Simulation summary

RuO4 adsorbed on methylated a-SiO₂ slab modeling SiOCH, bearing 2.8 Si-CH₃ groups and 1.4 OH groups per nm² (cell footprint 1.45 nm², gas pressure set to 10 Pa) was studied in transition-state theory on rev-vdW-DF2//r²SCAN+rVV10 (remark: not checked against measurements; a lower, reacted state exists; one patch of a glass that a learned potential made; the slab may have a lower form), where its lg θeq for molecular adsorption at 250 °C, with no reactions considered equals -7.7.